First-principles data

## YScPd4Sn2(11-20) slab in R-3m, No. 166, 4.6 Å film
HSE results
computed bandgap energy: 0.00 eV

## ordered Mg0.75Zn0.25InAsSe in R3m, No. 160
CAM-B3LYP results
computed bandgap energy: 3.65 eV